alpha-quartz SiO2, defect pair of carbon on the silicon site and the oxygen vacancy, charge +1, spin 1/2, about C1 symmetry, nucleus: O with 2 Si at 1.62 Å, 1.62 Å from the atom with the most spin, the higher in isotropic coupling's size of 2 such by DD-PBE0 on HSE06 geometries (remark: this charge is never the stable one) => isotropic ¹⁷O hyperfine coupling a -93.6 MHz, axial ¹⁷O hyperfine coupling b (A∥ = a + 2b) -8.16 MHz, quadrupole coupling eQVzz/h of ¹⁷O -5.52 MHz, net spin on the atom (in its Voronoi cell) 0.059 electrons
θ-Al2O3, aluminum–oxygen divacancy, charge 0, spin 1/2, on the Al site with 4 O at a mean 1.77 Å and the O site with 3 Al at a mean 1.83 Å, about Cs symmetry, nucleus: O with 2 Al at 1.89 Å, with the most spin by DD-PBE0 on HSE06 geometries => isotropic ¹⁷O hyperfine coupling a -55.1 MHz, axial ¹⁷O hyperfine coupling b (A∥ = a + 2b) -135 MHz, quadrupole coupling eQVzz/h of ¹⁷O -15.7 MHz, net spin on the atom (in its Voronoi cell) 0.919 electrons
monoclinic HfO2 (P21/c), copper interstitial defect, charge +2, spin 1/2, about Ci symmetry, nucleus: O with 1 Cu at 1.91 Å and 3 Hf at 2.15 to 2.21 Å, 1.91 Å from the atom with the most spin, mean of 2 alike by DD-PBE0 on HSE06 geometries => isotropic ¹⁷O hyperfine coupling a -39.3 MHz, axial ¹⁷O hyperfine coupling b (A∥ = a + 2b) -16.7 MHz, quadrupole coupling eQVzz/h of ¹⁷O -3.33 MHz, net spin on the atom (in its Voronoi cell) 0.093 electrons
baddeleyite (ZrO2), defect pair of chlorine on the oxygen site and the oxygen vacancy, charge -2, spin 1/2, on the O site with 4 Zr at a mean 2.21 Å and the O site with 3 Zr at a mean 2.09 Å, about C1 symmetry, nucleus: O with 4 Zr at 2.14 to 2.30 Å, 2.3 Å from the atom with the most spin by PBEsol on HSE06 geometries => isotropic ¹⁷O hyperfine coupling a -0.88 MHz, axial ¹⁷O hyperfine coupling b (A∥ = a + 2b) -2.27 MHz, net spin on the atom (in its Voronoi cell) 0.028 electrons
HfZrO4 (Pc), interstitial O next to interstitial O, polar orthorhombic phase, Hf and Zr in alternate (001) planes, charge +1, spin 1/2, about C1 symmetry, nucleus: O with 1 O at 1.43 Å, 2 Hf at 2.08 to 2.15 Å and 1 Zr at 2.74 Å, part of the defect, 3.2 Å from the atom with the most spin by PBEsol on HSE06 geometries (remark: this charge is never the stable one) => isotropic ¹⁷O hyperfine coupling a -3.98 MHz, axial ¹⁷O hyperfine coupling b (A∥ = a + 2b) -12.8 MHz, quadrupole coupling eQVzz/h of ¹⁷O -16.0 MHz, net spin on the atom (in its Voronoi cell) 0.074 electrons
hexagonal La2O3 (P-3m1), C on La's site, charge +3, spin 1, about C1 symmetry, nucleus: O with 5 La at 2.58 to 2.81 Å and 3 O at 2.73 to 2.92 Å, 4.26 Å from the atom with the most spin by r²SCAN on HSE06 geometries (remark: a lower, rearranged state exists; not fully relaxed; in a test radical the isotropic part was over 25% off the all-electron value) => isotropic ¹⁷O hyperfine coupling a -46.6 MHz, axial ¹⁷O hyperfine coupling b (A∥ = a + 2b) -60.2 MHz
4H-SiC, defect pair of nitrogen on the carbon site and an oxygen interstitial defect, 4H polytype, charge 0, spin 1/2, on the quasi-cubic site of C, about Cs symmetry, nucleus: O with 1 C at 1.41 Å and 2 Si at 1.62 to 2.07 Å, part of the defect, 1.62 Å from the atom with the most spin by DD-PBE0 on HSE06 geometries (remark: this charge is never the stable one) => isotropic ¹⁷O hyperfine coupling a -16.0 MHz, axial ¹⁷O hyperfine coupling b (A∥ = a + 2b) -0.20 MHz, quadrupole coupling eQVzz/h of ¹⁷O -8.73 MHz, net spin on the atom (in its Voronoi cell) 0.006 electrons
zircon-type HfSiO4, silicon on the hafnium site, charge -1, spin 1/2, about C1 symmetry, nucleus: O with 2 Si at 1.66 to 1.74 Å and 1 Hf at 2.29 Å, 1.74 Å from the atom with the most spin by r²SCAN on HSE06 geometries (remark: in a test radical the isotropic part was over 25% off the all-electron value) => isotropic ¹⁷O hyperfine coupling a -66.6 MHz, axial ¹⁷O hyperfine coupling b (A∥ = a + 2b) -7.60 MHz
β-Si3N4, defect pair of oxygen on the nitrogen site and an oxygen interstitial defect, charge 0, spin 1/2, on the N site with 3 Si at a mean 1.73 Å, about Cs symmetry, nucleus: O with 1 Si at 1.64 Å, part of the defect and with the most spin by DD-PBE0 on HSE06 geometries => isotropic ¹⁷O hyperfine coupling a -47.1 MHz, axial ¹⁷O hyperfine coupling b (A∥ = a + 2b) -106 MHz, quadrupole coupling eQVzz/h of ¹⁷O -10.8 MHz, net spin on the atom (in its Voronoi cell) 0.653 electrons
rutile (TiO2), gallium on the titanium site, charge +1, spin 1, about Cs symmetry, nucleus: O with 3 Ti at 1.93 to 2.00 Å, 2.75 Å from the atom with the most spin, mean of 4 alike by DD-PBE0 on HSE06 geometries => isotropic ¹⁷O hyperfine coupling a -1.43 MHz, axial ¹⁷O hyperfine coupling b (A∥ = a + 2b) -2.25 MHz, quadrupole coupling eQVzz/h of ¹⁷O 1.30 MHz, net spin on the atom (in its Voronoi cell) 0.024 electrons
diamond cubic Si (Fd-3m), interstitial F next to interstitial O, charge 0, spin 1/2, about Cs symmetry, nucleus: O with 2 Si at 1.61 to 1.65 Å, part of the defect, 3.42 Å from the atom with the most spin by DD-PBE0 on HSE06 geometries (remark: this charge is never the stable one) => isotropic ¹⁷O hyperfine coupling a -2.45 MHz, axial ¹⁷O hyperfine coupling b (A∥ = a + 2b) -0.41 MHz, quadrupole coupling eQVzz/h of ¹⁷O -4.20 MHz, net spin on the atom (in its Voronoi cell) 0.006 electrons
InGaZnO4 (P2/m), manganese on the gallium site, Ga and Zn ordered in rows, charge 0, spin 2, about Cs symmetry, nucleus: O with 1 Ga at 1.87 Å, 1 Mn at 1.97 Å and 1 Zn at 1.98 Å, 1.97 Å from the atom with the most spin, mean of 2 alike by PBEsol on HSE06 geometries => isotropic ¹⁷O hyperfine coupling a -7.28 MHz, axial ¹⁷O hyperfine coupling b (A∥ = a + 2b) -0.59 MHz, quadrupole coupling eQVzz/h of ¹⁷O 4.03 MHz, net spin on the atom (in its Voronoi cell) 0.083 electrons